cobalt diffusion along the (11-22)[1-100] symmetric tilt grain boundary in hexagonal close-packed ruthenium | RPBE (remark: the same calculation in r2SCAN missed its lab check) | E_seg relative to the most stable bulk Ru site (negative = bound) -0.10 eV